Crystal, System, Functional, Remark, Result
α-cristobalite SiO2(101) with 4.9 single silanols per nm², "band of the O-H stretch of hydrogen-bonded OH bonded to Si (one mode per cell) at the reacting site before the step Hf-O-H* + Hf(NMe2)4 → Hf-O-Hf(NMe2)3* + HNMe2 (earlier: HfCl4 binds at O-H and loses Cl as HCl, then H2O replaces the grafted group's Cl with OH, releasing HCl (three times)), 1.6 nm² cell", PBEsol, not checked against measurements, IR intensity per cell with the field normal to the surface 290 km/mol
uncoated W2N(001) in the tetragonal β-Mo2N structure type, "ordered monolayer of the thiol C4H10S (R-SH → RS* + ½ H2, R = butyl), surface density 3.64 molecules per nm², 2 in each cell", rev-vdW-DF2, this kind of calculation missed its lab check; such tilts were far too large, avg. tail tilt vs. surface normal 57.5 degrees